Simulation summary

## (1̄11)-oriented monoclinic HfO₂ after surface hydroxylation (2.3 × 10¹⁴ terminal and 2.3 × 10¹⁴ bridging OH groups/cm²), C atom (in C4H12N2Sb; bonded to 3 H and N; 1.1 Å above the adsorbate-free surface's top heavy atom; one of 3 alike) of the adsorbed product of the step O-H* + Sb(NMe2)3 → O-Sb(NMe2)2* + HNMe2, coverage = 0.76/nm2
r2SCAN ΔSCF on r2SCAN+rVV10 geometries results
remark: its lab check passed, but had no case like this; the product may have lower forms; less sure, as electrons probably drifted into a level that the hole pulls down
binding energy Eb of the carbon 1s level with respect to the vacuum level of the surface without adsorbates (calibrated to one measured line): 290.82 eV

## bare, unpassivated (101̄0) AlN, C atom (in C2H6N; bonded to 3 H and N; one of 2 alike) of reacted Ta(NMe2)5 (split into C8H24N4Ta (on Al and N) and C2H6N (on Al)), coverage = 0.59/nm2
r2SCAN ΔSCF on r2SCAN+rVV10 geometries results
remark: its lab check passed, but had no case like this; other products may be lower
binding energy Eb of the carbon 1s level with respect to the vacuum level of the surface without adsorbates (calibrated to one measured line): 290.11 eV

## bare Mo(110) slab, C atom (bonded to 2 H and 2 C) of intact adsorbed Si(nPr)(OMe)3, coverage = 0.65/nm2
r2SCAN ΔSCF on r2SCAN+rVV10 geometries results
remark: its lab check passed, but had no case like this; at best metastable, as a reacted form is lower; the hole is probably overscreened in this small cell; a charge-transfer final state, so the main line may lie higher
C 1s BE (vs. EF, one-point calibration to experiment): 286.62 eV

## a-SiO₂ (4.1 OH/nm²), C atom (bonded to H, O and 2 C; one of 4 alike) of intact adsorbed Hf(OiPr)4, coverage = 0.34/nm2
r2SCAN ΔSCF on r2SCAN+rVV10 geometries results
remark: its lab check passed, but had no case like this; one small patch, and a learned potential made the glass; the surface is metastable, as it has a lower form; at best metastable, as a reacted form is lower
binding energy Eb of the carbon 1s level with respect to the vacuum level of the surface without adsorbates (calibrated to one measured line): 291.55 eV

## clean amorphous Al₂O₃, C atom (in C4H12NSi; bonded to 3 H and Si; one of 2 alike) of reacted SiMe3(NMe2) (split into C4H12NSi (on Al and O) and CH3 (on Al)), coverage = 0.90/nm2
HSE06 ΔSCF on r2SCAN+rVV10 geometries results
remark: its lab check passed, but had no case like this; one small patch, and a learned potential made the glass; other products may be lower
binding energy Eb of the carbon 1s level with respect to the vacuum level of the surface without adsorbates (calibrated to one measured line): 290.28 eV

## bare Cu(111) slab, C atom (in C10H14CuO4; bonded to O and 2 C; one of 4 alike) of the adsorbed product of the step Cu(acac)2 → Cu(acac)* + acac*, coverage = 1.14/nm2
PBEsol ΔSCF on r2SCAN+rVV10 geometries results
remark: its lab check passed, but had no case like this; the product may have lower forms
C 1s BE (vs. EF, one-point calibration to experiment): 285.86 eV

## bare Co(0001) slab, C atom (bonded to 2 H, N and C) of intact adsorbed BuNH2, coverage = 1.19/nm2
RPBE ΔSCF on r2SCAN+rVV10 geometries results
remark: its lab check passed, but had no case like this; the hole is probably overscreened in this small cell
C 1s BE (vs. EF, one-point calibration to experiment): 285.97 eV

## hydrogen-free diamond(100) (2×1) symmetric-dimer surface, C atom (in C8H23HfN4; bonded to 2 H and N, and to C of the surface) of reacted Hf(NMe2)4 (split into C8H23HfN4 (on C) and H (on C)), coverage = 0.99/nm2
HSE06 ΔSCF on r2SCAN+rVV10 geometries results
remark: its lab check passed, but had no case like this; other products may be lower
binding energy Eb of the carbon 1s level with respect to the vacuum level of the surface without adsorbates (calibrated to one measured line): 291.22 eV
ΔEB(C 1s) relative to the substrate line: 0.22 eV

## bare Rh(111), C atom (in C5H5Co; bonded to H, 2 C and Co; one of 5 alike) of the adsorbed product of the step Co(C5H5)(CO)* → Co(C5H5)* + CO* (earlier: CoCp(CO)2 dissociates at its bond to CO), coverage 1.01 per nm²
PBEsol ΔSCF on r2SCAN+rVV10 geometries results
remark: its lab check passed, but had no case like this; may be in another magnetic state; the product may have lower forms
C 1s BE (vs. EF, one-point calibration to experiment): 284.00 eV

## unfunctionalized (101̄0) face of ZnO in the wurtzite structure, C atom (in C4H13N2Si; bonded to 3 H and N; one of 4 alike) of the adsorbed product of the step SiH(NMe2)3 → SiH(NMe2)2* + NMe2*, coverage = 0.75/nm2
r2SCAN ΔSCF on r2SCAN+rVV10 geometries results
remark: its lab check passed, but had no case like this; the product may have lower forms
binding energy Eb of the carbon 1s level with respect to the vacuum level of the surface without adsorbates (calibrated to one measured line): 291.80 eV

## bare W(110) slab, C atom (bonded to O and Ru, and to 2 W of the surface) of intact adsorbed RuCpEt(CO)2, coverage = 0.88/nm2
r2SCAN ΔSCF on r2SCAN+rVV10 geometries results
remark: its lab check passed, but had no case like this
C 1s BE (vs. EF, one-point calibration to experiment): 284.67 eV

## clean anatase TiO₂(101), C atom (bonded to H, N and C; one of 2 alike) of intact adsorbed pyrrole, coverage = 0.86/nm2
HSE06 ΔSCF on r2SCAN+rVV10 geometries results
binding energy Eb of the carbon 1s level with respect to the vacuum level of the surface without adsorbates (calibrated to one measured line): 290.46 eV

## bare Ge(100), with buckled dimers (p(2×2)), C atom (bonded to 3 H and C; one of 2 alike) of intact adsorbed acetone, coverage 0.78 per nm²
r2SCAN ΔSCF on r2SCAN+rVV10 geometries results
binding energy Eb of the carbon 1s level with respect to the vacuum level of the surface without adsorbates (calibrated to one measured line): 289.10 eV

## (001)-oriented monoclinic ZrO₂ after surface hydroxylation (7.5 × 10¹⁴ OH/cm² in bridging sites), C atom (in C12H29N3Ta; bonded to N and 3 C) of the adsorbed product of the step O-H* + Ta(NtBu)(NEt2)3 → O-Ta(NtBu)(NEt2)2* + HNEt2, coverage = 0.93/nm2
PBEsol ΔSCF on r2SCAN+rVV10 geometries results
remark: its lab check passed, but had no case like this; the product may have lower forms
binding energy Eb of the carbon 1s level with respect to the vacuum level of the surface without adsorbates (calibrated to one measured line): 290.61 eV

## adsorbate-free β-Ga₂O₃(010), C atom (in C4F5; bonded to F and C, and to O of the surface) of reacted hexafluorobutadiene (split into F (on Ga) and C4F5 (on Ga and O)), coverage = 0.73/nm2
HSE06 ΔSCF on r2SCAN+rVV10 geometries results
remark: its lab check passed, but had no case like this; the surface is metastable, as it has a lower form; other products may be lower; less sure, as electrons probably drifted into a level that the hole pulls down
binding energy Eb of the carbon 1s level with respect to the vacuum level of the surface without adsorbates (calibrated to one measured line): 295.82 eV

## H/Si(111) (1 ML, one H on each top Si), C atom (in C2H2F3O2; bonded to H, 2 O and C) of reacted CF3COOH (turned into C2H2F3O2 (with H from the slab, on Si)), coverage = 0.87/nm2
PBEsol ΔSCF on r2SCAN+rVV10 geometries results
remark: other products may be lower
binding energy Eb of the carbon 1s level with respect to the vacuum level of the surface without adsorbates (calibrated to one measured line): 293.10 eV

## bare Ru(0001) slab, C atom (bonded to H and 2 C, and to Ru of the surface; C-C 1.44 to 1.45 Å, C-surface Ru 2.42 Å) of intact adsorbed Mo(C6H6)2, coverage = 0.99/nm2
RPBE ΔSCF on r2SCAN+rVV10 geometries results
remark: its lab check passed, but had no case like this; partly dissociated, with a bond stretched by over 18%; at best metastable, as a reacted form is lower
C 1s BE (vs. EF, one-point calibration to experiment): 284.51 eV

## hydroxylated bixbyite In2O3(111), with 3.4 bridging OH per nm², C atom (in C4H10Ga; bonded to 3 H and C; one of 2 alike) of the adsorbed product of the step O-H* + GaEt3 → O-GaEt2* + C2H6, coverage 0.56 per nm²
PBEsol ΔSCF on r2SCAN+rVV10 geometries results
remark: its lab check passed, but had no case like this; the product may have lower forms
binding energy Eb of the carbon 1s level with respect to the vacuum level of the surface without adsorbates (calibrated to one measured line): 288.76 eV

## clean (100) facet of the cubic polymorph of TaN (distorted structure), C atom (in C12H30N4W; bonded to 3 H and C; one of 6 alike) of reacted W(NtBu)2(NMe2)2 (split into C10H24N3W (on N and Ta) and C2H6N (on Ta)), coverage = 0.65/nm2
r2SCAN ΔSCF on r2SCAN+rVV10 geometries results
remark: its lab check passed, but had no case like this; the thin slab distorts; the surface is metastable, as it has a lower form; the slab is probably too thin, so it may be 0.4 eV off; other products may be lower; the hole is probably overscreened in this small cell
C 1s BE (vs. EF, one-point calibration to experiment): 285.49 eV

## bare, unpassivated (100) MgO, C atom (bonded to 3 H and C; one of 4 alike) of intact adsorbed Si(OEt)4, coverage = 0.71/nm2
r2SCAN ΔSCF on r2SCAN+rVV10 geometries results
remark: its lab check passed, but had no case like this
binding energy Eb of the carbon 1s level with respect to the vacuum level of the surface without adsorbates (calibrated to one measured line): 289.66 eV

## Pt(111)-(2×2) with 0.25 ML of O in fcc sites, C atom (in C9H9O3Ru; bonded to 3 H and C) of the adsorbed product of the step Ru(dmbd)(CO)3 → C9H9O3Ru* + H* (Ru(dmbd)(CO)3 dissociates at a C-H bond of one of the diene's methyls; dmbd = 2,3-dimethylbutadiene), coverage = 0.94/nm2
r2SCAN ΔSCF on r2SCAN+rVV10 geometries results
remark: its lab check passed, but had no case like this; the program warned about the relaxation's electronic state; the product may have lower forms
C 1s BE (vs. EF, one-point calibration to experiment): 284.20 eV

## bare (001) surface of C54-TiSi₂, C atom (bonded to N and 3 C; one of 2 alike) of intact adsorbed SiH2(NHtBu)2, coverage = 0.64/nm2
r2SCAN ΔSCF on r2SCAN+rVV10 geometries results
remark: its lab check passed, but had no case like this; the thin slab distorts; the surface is metastable, as it has a lower form; at best metastable, as a reacted form is lower; the hole is probably overscreened in this small cell
C 1s BE (vs. EF, one-point calibration to experiment): 286.89 eV

## non-passivated (112̄0) surface of 4H-SiC, C atom (bonded to 3 H and C) of intact adsorbed EtOH, coverage = 0.93/nm2
HSE06 ΔSCF on r2SCAN+rVV10 geometries results
remark: at best metastable, as a reacted form is lower
binding energy Eb of the carbon 1s level with respect to the vacuum level of the surface without adsorbates (calibrated to one measured line): 290.94 eV
ΔEB(C 1s) relative to the substrate line: 3.04 eV

## a-InGaZnO₄ (6.9 OH/nm²), C atom (in a molecule with no bond to the surface; bonded to O and Co; one of 2 alike) of intact adsorbed CoCp(CO)2, coverage = 0.86/nm2
r2SCAN ΔSCF on r2SCAN+rVV10 geometries results
remark: its lab check passed, but had no case like this; one small patch, and a learned potential made the glass; the surface is metastable, as it has a lower form; less sure, as electrons probably drifted into a level that the hole pulls down
binding energy Eb of the carbon 1s level with respect to the vacuum level of the surface without adsorbates (calibrated to one measured line): 292.47 eV